Q: What does LDA give for Re2SSeTe2 (P3m1)?
A: The cell volume per atom is 20.3 Å³ per atom.

Q: What does r²SCAN give for rhombohedral ScYO$_{3}$ (R3c)?
A: The cell volume per atom is 12.9 Å³ per atom.

Q: What does PBEsol give for CdZnSeTe (P3m1) (+0.8% uniaxial strain along [11-20])?
A: The cell volume per atom is 28.1 Å³ per atom.

Q: What does r²SCAN give for cubic VMn$_{2}$Si (Fm$\bar{3}$m) (remark: doubtful)?
A: The cell volume per atom is 13.0 Å³ per atom.

Q: What does PET-MAD-S 1.6 (machine-learned potential) give for orthorhombic MgAgN (Pnma)?
A: The cell volume per atom is 13.2 Å³ per atom.

Task: estimate the PBE result for tetragonal NaCuF$_{2}$ (P4/mmm).
Answer: cell volume per atom 12.4 Å³ per atom

Q: What does PBEsol give for Li2MgIn (Fm-3m)?
A: The cell volume per atom is 18.2 Å³ per atom.

Task: estimate the r²SCAN result for monoclinic ordered SnGe$_{1.5}$Si$_{0.5}$N$_{4}$ (Cm) (under biaxial strain of +0.5% in the (001) plane).
Answer: cell volume per atom 10.8 Å³ per atom

Task: estimate the MACE-MPA-0 (machine-learned potential) result for LaTaTe (P4/nmm) (at 8 GPa).
Answer: cell volume per atom 26.6 Å³ per atom

Task: estimate the MACE-MPA-0 (machine-learned potential) result for rhombohedral ZrTa$_{3}$AlC$_{5}$ (R3m) (-0.75% strain applied along the [0001] axis).
Answer: cell volume per atom 11.3 Å³ per atom

Task: estimate the PBEsol result for monoclinic InGa$_{3}$Al$_{2}$N$_{6}$ (Cm) (+2% strain applied along the [100] axis).
Answer: cell volume per atom 11.8 Å³ per atom

Task: estimate the MACE-MPA-0 (machine-learned potential) result for monoclinic Ta$_{3}$Ti$_{2}$C$_{5}$ (C2/m) (+0.75% strain applied along the [010] axis).
Answer: cell volume per atom 10.8 Å³ per atom

Task: estimate the PBEsol result for tetragonal Ba$_{2}$ZrTaO$_{6}$ (P4/mmm).
Answer: cell volume per atom 14.1 Å³ per atom

Q: What does PBE give for hexagonal PdIrSi (P$\bar{6}$2m)?
A: The cell volume per atom is 14.4 Å³ per atom.

Q: What does MACE-MPA-0 (machine-learned potential) give for Ge15Si (Pm) (-1.5% uniaxial strain along [010])?
A: The cell volume per atom is 23.1 Å³ per atom.

Q: What does LDA give for orthorhombic CoCdB$_{2}$ (Amm2) (under 2.5 GPa)?
A: The cell volume per atom is 10.4 Å³ per atom.